First-principles data

compound  system  theory  remark  result
clean Mo(110)  ordered monolayer of the phosphonic acid C12H24F3O3P (R-PO(OH)2 → RPO3H* + ½ H2, R = 12,12,12-trifluorododecyl), 4.09 molecules per nm², 2 per cell  r2SCAN+rVV10 on rev-vdW-DF2 geometries  not checked against measurements  energy change per molecule on reaction of the gas with the uncoated surface (negative if energy is released) -3.96 eV; substrate workfunction (WF) before SAM deposition 4.77 eV
bare monoclinic HfO2(-111)  ordered monolayer of the phosphonic acid C11H23O3P (R-PO(OH)2 → RPO3H* + H*, R = undec-10-enyl, H* on a surface anion), 2.29 molecules per nm², 1 per cell  BEEF-vdW on rev-vdW-DF2 geometries  not checked against measurements; protons moved, so the layer isn't quite the equation's product  energy change per molecule on reaction of the gas with the uncoated surface (negative if energy is released) -3.58 eV